| Compound | Symmetry | System | Theory | Remark | EA [eV] | lab value |
|---|---|---|---|---|---|---|
| BeZn4S5 | I-4m2, tetragonal | (1 0 0) face, 7.4 Å film | hybrid DFT (HSE06) | - | 2.84 | - |
| Li2UBr6 | C2/m, monoclinic | (1 1 0) face, 11.4 Å film | TASK | - | 5.03 | - |
| Ga2AlB2P5 | Cm, monoclinic | (0 1 0) face, 7.1 Å film | hybrid DFT (HSE06) | - | 4.26 | - |
| SnO2 | Fd-3m, cubic | (0 0 1) face, 4.5 Å film | DFT (r2SCAN) | - | 4.82 | SnO2 (P42/mnm): electron affinity 4.8 eV |
| KAuS3 | C2/c, monoclinic | (0 0 1) face, 13.8 Å film | WC | - | 3.00 | - |
| VOCl | Pmmn, orthorhombic | two-dimensional crystal, 2 layers | r²SCAN+D3(BJ) | - | 5.54 | - |
| Y2Cu2O5 | C2/m, monoclinic | (0 1 0) face, 7.8 Å film | HISS | doubtful: this k-mesh is coarse for a metal | 4.42 | - |
| CaMnCl4 | P2/m, monoclinic | two-dimensional crystal, 1 layer | hybrid DFT (HSE06) | - | 2.85 | - |